hybrid DFT (HSE06) predicts that orthorhombic Ag2BiSbSe4(110) [Imma] (14.3 Å film) has an ionization potential of 4.57 eV.